1. C2Si2Sn (Cm): r2SCAN density of states within about 0.4 eV of the Fermi level 0.209 states/eV per atom
2. AgBr4Sc (R-3m), neutral v_Ag defect, 24-atom cell: LDA density of states within about 0.4 eV of the Fermi level 0.829 states/eV per atom
3. AuCdLi2 (Fm-3m), In_Cd defect, 1 in 8: r2SCAN+D4 density of states within about 0.4 eV of the Fermi level 0.279 states/eV per atom
4. GeSiW (C2/m), Sb_Ge defect, 1 in 12: PBE density of states within about 0.4 eV of the Fermi level 0.209 states/eV per atom
5. Bi2Tl (P6/mmm), neutral v_Bi defect, 36-atom cell: rSCAN density of states within about 0.4 eV of the Fermi level 0.421 states/eV per atom
6. Al3CuNi (P3m1), Pd_Ni defect (site 3 of 3), 1 in 9: PBE density of states within about 0.4 eV of the Fermi level 0.211 states/eV per atom
7. MoSe2Te2Zr (Pm), neutral Se_Te defect (3-fold site), 24-atom cell: r2SCAN+rVV10 density of states within about 0.4 eV of the Fermi level 0.462 states/eV per atom
8. C5Hf3Nb2 (R-3m), Sc_Hf defect (site 1 of 2), 16.7% Sc: optB88-vdW density of states within about 0.4 eV of the Fermi level 0.261 states/eV per atom
9. MoN2W (P63/mmc): LDA density of states within about 0.4 eV of the Fermi level 0.406 states/eV per atom
10. O8Ta2TiV (Cm): PBEsol density of states within about 0.4 eV of the Fermi level 0.343 states/eV per atom, spin polarisation near the Fermi level 56.62 %, largest spin moment on one atom 1.927 μB
11. Bi8PdPt3 (R-3): PBE density of states within about 0.4 eV of the Fermi level 0.434 states/eV per atom
12. TiTaSi2 (P-6m2), Hf substituting for Ta, 1 in 9: PBEsol density of states within about 0.4 eV of the Fermi level 0.498 states/eV per atom
13. HfTe8V2Zr (P2/m): LAK density of states within about 0.4 eV of the Fermi level 0.408 states/eV per atom, spin polarisation near the Fermi level 44.89 %, largest spin moment on one atom 1.641 μB
14. Ba2O6SbV (P4/mmm), neutral H_i defect, 30-atom cell: PBE density of states within about 0.4 eV of the Fermi level 0.232 states/eV per atom, spin polarisation near the Fermi level 81.71 %, net spin moment of the cell 4.551 μB, largest spin moment on one atom 1.368 μB
15. C5MoZr4 (R-3m): r2SCAN density of states within about 0.4 eV of the Fermi level 0.223 states/eV per atom
16. B4N3As (P3m1): r2SCAN density of states within about 0.4 eV of the Fermi level 0.117 states/eV per atom
17. CGe5Si6 (P3m1): GFN1-xTB (tight binding) density of states within about 0.4 eV of the Fermi level 0.095 states/eV per atom
18. NbS2SeTeW, isolated sheet: PBEsol+SOC (remark: doubtful) density of states within about 0.4 eV of the Fermi level 0.505 states/eV per atom
19. Ge3SiSn2 (P3m1), Al_Sn defect (next to 3 Ge and 1 Si), 1 in 8: rev-vdW-DF2 density of states within about 0.4 eV of the Fermi level 0.154 states/eV per atom
20. LiHf2Rh4In (R-3m), neutral Hf-on-Li antisite, 32-atom cell: RPBE (remark: doubtful) density of states within about 0.4 eV of the Fermi level 0.429 states/eV per atom
21. CSi3 (R-3m): PBEsol density of states within about 0.4 eV of the Fermi level 0.223 states/eV per atom
22. Hf2V2GeSi (P4mm): WC density of states within about 0.4 eV of the Fermi level 0.463 states/eV per atom
23. GeNi2Si (P21/m), In_Si defect, 1 in 8: PBEsol density of states within about 0.4 eV of the Fermi level 0.293 states/eV per atom
24. B11 CuTi, neutral Ti_Cu defect, 32-atom cell: PBEsol density of states within about 0.4 eV of the Fermi level 0.785 states/eV per atom
25. AsNiRh (P4/nmm), Zn_As defect, 25% Zn: rev-vdW-DF2 (remark: doubtful) density of states within about 0.4 eV of the Fermi level 0.638 states/eV per atom
26. TiMoS2Te2 (P3m1), Cl substituting for S (next to 3 Mo), 1 in 8: rev-vdW-DF2 density of states within about 0.4 eV of the Fermi level 0.639 states/eV per atom
27. TaWMo4P6 (Pmm2), neutral H interstitial, 24-atom cell: vdW-DF-cx density of states within about 0.4 eV of the Fermi level 0.391 states/eV per atom
28. Ag11CuSn4 (Fmm2), As_Sn defect (site 1 of 2), 1 in 8: PBE density of states within about 0.4 eV of the Fermi level 0.277 states/eV per atom
29. Ge2IrNiPd2 (P4/nmm), In_Pd defect (9-fold site), 25% In: LDA (VWN) density of states within about 0.4 eV of the Fermi level 0.353 states/eV per atom
30. Hf3Zr5C2N6 (Pm): PBEsol density of states within about 0.4 eV of the Fermi level 0.274 states/eV per atom, energy of mixing from Hf4CN3 and Zr4CN3 in the R-3m structure 4.562 meV/atom
31. Cu (Fm-3m), Au substituting for Cu, 1 in 27: PBEsol density of states within about 0.4 eV of the Fermi level 0.283 states/eV per atom
32. S3SeZr2 (P3m1), neutral v_S defect (site 2 of 3), 24-atom cell: GFN1-xTB (tight binding) (remark: doubtful: it relaxed to a cell whose proportions differ from the given one's by over 8%) density of states within about 0.4 eV of the Fermi level 0.619 states/eV per atom